When VW2Si6 [Immm] (at 4 GPa) is calculated with LDA, the density of states within about 0.2 eV of the Fermi energy is 0.301 states/eV per atom.

We ran r2SCAN on orthorhombic Zr3ZnP (zirconium zinc phosphide) [Cmcm] (on the lattice of Zr3SiP) and found that its density of states within about 0.2 eV of the Fermi energy is 0.919 states/eV per atom, its Voigt–Reuss–Hill shear modulus is 32.44 GPa, its Young's modulus (Voigt–Reuss–Hill average) is 89.32 GPa, its isotropic Poisson ratio (VRH) is 0.377, its longitudinal wave speed cL in a polycrystal is 5.145 km/s and its transverse acoustic velocity vT in polycrystalline form is 2.289 km/s.

We ran PBEsol on tetragonal Nb-W compound Nb5W2 [I4/mmm] and found that its density of states within about 0.2 eV of the Fermi energy is 0.916 states/eV per atom.

We ran OFR2 on monoclinic In2CdTe2 (indium cadmium telluride) [P21/m] and found that its density of states within about 0.2 eV of the Fermi energy is 0.354 states/eV per atom.